Crystal & Space group & Theory & E$_f$ [eV per atom] \\
\hline
Ag3AlB8 & P6/mmm & MACE-MPA-0 (machine-learned potential) & 0.32 \\